Simulation summary

crystal; symmetry; case; functional; remark; result
Ba2Sr3Mg3; Immm; -; r²SCAN; -; "elastic constant (C11) 23.8 GPa; elastic constant (C12) 8.6 GPa; elastic constant (C13) 12.6 GPa; elastic constant (C22) 30.4 GPa; elastic constant (C23) 2.7 GPa; elastic constant (C33) 28.8 GPa"
K2CdUTe4; P2/m; -; HSE; -; calculated least direct gap 1.62 eV
Ba3ZnTa2O9; P-3m1; -; r²SCAN; -; "electrons per atom (filled shells, Ba 5p) 5.9; band centre from the valence band top (filled shells, Ba 5p) -10.25 eV; electrons per atom (filled shells, Zn 3d) 10; band centre from the valence band top (filled shells, Zn 3d) -3.99 eV; electrons per atom (filled shells, Ta 5d) 2.4; band centre from the valence band top (filled shells, Ta 5d) -3.24 eV"
MnS2; Pmn21; -; r2SCAN+rVV10; -; "electron mass within layers 0.90 m_e; electron density of states mass 3.5 m_e; effective density of conduction states at 300 K 1.6e+20 per cm³; distance to the next conduction band of its spin 0.00 eV; hole mass 0.63 m_e; hole mass within layers 0.45 m_e"
CeAg2CuCl8; P-1; -; r2SCAN+rVV10; -; "nearest neighbours (Cu–Cl) 2.30 Å; nearest neighbours (Ce–Cl) 2.60 Å; nearest neighbours (Ag–Cl) 2.61 Å"
ZrSnTe4; Cmc21; -; r2SCAN+rVV10; -; "electron mass within layers 0.41 m_e; electron density of states mass 0.78 m_e; effective density of conduction states at 300 K 1.7e+19 per cm³; distance to the next conduction band 0.00 eV; hole mass 0.44 m_e; hole mass within layers 0.36 m_e"
NaNiP3O9; R3; -; r2SCAN+U shifted to the HSE06 gap; -; "refractive index at long wavelengths 1.54; electronic permittivity 2.37; refractive index at 589 nm 1.55; birefringence at long wavelengths 0.024; birefringence at 589 nm 0.025; Abbe number 72"
RbHfTiN3; Cmcm; -; r²SCAN; -; "mean Bader basin volume (Rb) 20.5 Å³; mean Bader basin volume (Hf) 11.5 Å³; mean Bader basin volume (Ti) 8.2 Å³; mean Bader basin volume (N) 15.3 Å³"
YZrZn6; P-6m2; -; r²SCAN; -; "nearest neighbours (Zn–Zn) 2.69 Å; nearest neighbours (Zr–Zn) 2.85 Å; nearest neighbours (Y–Zn) 2.90 Å"
HfTiRh2Sb2; Pm; -; r2SCAN+SOC; -; "valence split off energy 0.10 eV; valence spin splitting 0.00 meV; conduction spin splitting 0.00 meV"
KSrTbBr6; P-31c; -; r2SCAN+rVV10; 4f levels left out; calculated band gap 4.91 eV
La4Cu3MoO12; P21/m; -; r2SCAN+U; -; net magnetic moment 0.00 μB/atom
K3Sc2CrSe6; C2/m; -; r2SCAN+rVV10; -; "mean Bader charge (K) 0.78 e; mean Bader charge (Sc) 1.82 e; mean Bader charge (Cr) 1.31 e; mean Bader charge (Se) -1.22 e"
CsEuPSe4; P21/m; -; r2SCAN+rVV10; -; bulk modulus 18 GPa
ScInTeO6; P312; -; r²SCAN; -; volume 12.1 Å³/atom
LiSrIrH6; F-43m; 193Ir Mössbauer spectrum; r²SCAN; -; "isomer shift against Ir metal (Ir) 0.48 mm/s; quadrupole splitting (Ir) 0.00 mm/s"